DFT results

Compound  Method  Rh-N bond length in the first product (bond formed by the reaction) [Å]  Mayer bond order of the first product's new rhodium–nitrogen bond  Hirshfeld charge q(Rh) in the first product [e]  H-Cl distance (new bond, second product) [Å]  Mayer bond order of the second product's new hydrogen–chlorine bond
gas-phase protolytic ligand exchange between RhCl(PF3)2 and (CH3)2NNH2 forming Rh(CH3N(CH3)NH)(PF3)2 and HCl  ωB97X-D3(BJ)  2.02  1.23  0.05  1.28  0.99